{"compound": "carbon", "space_group": "Fd-3m, No. 227", "system": "substitutional gold atom, charge -2, spin 1/2, about Cs symmetry, nucleus: C with 4 C at 1.52 to 1.55 Å, 2.32 Å from the atom with the most spin", "method": "HSE06 hybrid DFT", "isotropic ¹³C hyperfine coupling constant [MHz]": 28.9, "¹³C anisotropic hyperfine parameter b (A∥ = a + 2b) [MHz]": 2.65, "atomic spin population (Voronoi partitioning) [electrons]": 0.023, "s-projected spin magnetization within the atom's PAW sphere [electrons]": 0.004, "p-projected spin magnetization within the atom's PAW sphere [electrons]": 0.013}